First-principles data

GGA-PBEsol run on Al2FeLiO6 (space group C2/m), (010) surface plane, 16.8 Å film (remark: not the ground state) finished: VBM depth below vacuum = 6.22 eV